DFT results

orthorhombic ordered Sr0.5Ca0.5AuAs in Imm2, #44 was studied in DFT-r2SCAN, where its volume equals 23.6 Å³/atom.
Within DFT-PBEsol, trigonal ordered AgGa0.5Al0.5O2 in P-3m1, #164 is found to have a bulk modulus of 163 GPa.
hexagonal ZnRbAs in P63/mmc, #194 was studied in PET-OMat-S (machine-learned potential), where its elastic constant C44 equals 12.15 GPa, its Poisson's ratio (Hill average) equals 0.206, its longitudinal speed of sound in a polycrystal equals 3.632 km/s, its transverse speed of sound in a polycrystal equals 2.211 km/s and its elastic Debye temperature equals 235.2 K.
Within rMS-RPBEl, tetragonal ZnCu2Au in P4/mmm, #123 is found to have a formation energy of -0.15 eV/atom.
hexagonal Mo2P3 in P-6m2, #187 ((0001) biaxial strain, ε = +1.5%) was studied in DFT-r2SCAN, where its volume equals 15.9 Å³/atom.
Within PET-OMat-S (machine-learned potential), tetragonal AlCa2Sr in P4/mmm, #123 is found to have a formation energy of -0.08 eV/atom.
tetragonal GaAu6Hf in P4/mmm, #123 was studied in PET-OMat-S (machine-learned potential) (remark: doubtful: it relaxed to a cell whose proportions differ from the given one's by over 8%), where its bulk modulus equals 112 GPa.
Within Stillinger-Weber (force field), Cd4Hg2S4TeSe in P1 (+3% biaxial strain in the (001) plane) is found to have a lowest optical phonon at the zone centre (negative if imaginary) of 62.37 cm⁻¹.